Simulation summary

When a Zn atom (bonded to 4 O; 2.96 Å from the defect) at an O vacancy holding one H (charge -1; as H on metal; the missing O was bonded to 1 Ga and 2 Zn; nearest metals Ga at 1.8 Å, Zn at 2.1 Å, In at 2.5 Å, Zn at 3.0 Å and Zn at 3.4 Å) in glassy InGaZnO4 is calculated with HSE06 on r²SCAN geometries (remark: such values missed their lab check; a learned potential made the glass; metals trap two of the electrons, and in HSE06 such forms are almost never as stable as charge +1; includes a lasting rearrangement of the glass), the quadrupole coupling C_Q of ⁶⁷Zn is 32.4 MHz.
When a Zn atom (bonded to 4 O; 2.47 Å from the defect) at interstitial H (charge +1; as a hydroxyl; nearest metals Zn at 2.5 Å, Zn at 2.5 Å, Zn at 2.6 Å, Zn at 2.6 Å and Zn at 2.6 Å) in amorphous In-Zn mixed oxide with a molar In-to-Zn ratio of 1:3 is calculated with LAK on r²SCAN geometries (remark: such values missed their lab check; a learned potential made the glass; includes a lasting rearrangement of the glass), the quadrupole coupling C_Q of ⁶⁷Zn is 26.9 MHz.
We ran LAK on r²SCAN geometries on a Zn atom (bonded to 4 O; to 5 O without the defect; 3.38 Å from the defect) at interstitial H (charge -1; as H on metal; nearest metals In at 1.8 Å, In at 2.0 Å, Ga at 2.8 Å, Zn at 3.3 Å and Zn at 3.4 Å) in amorphous InGaZnO_x (In/Ga/Zn molar ratio 4/2/3) (remark: such values missed their lab check; a learned potential made the glass; usually not the lowest form at this charge; includes a lasting rearrangement of the glass) and found that its quadrupole coupling C_Q of ⁶⁷Zn is -26.8 MHz.
When a Zn atom (bonded to 5 O at 1.97 to 2.20 Å) in amorphous InGaZnO_x (In/Ga/Zn molar ratio 2/1/2) (defect-free, quenched sample 1) is calculated with LAK on r²SCAN geometries (remark: such values missed their lab check; a learned potential made the glass; the sign means little, as η is near 1), the quadrupole coupling C_Q of ⁶⁷Zn is 23.4 MHz.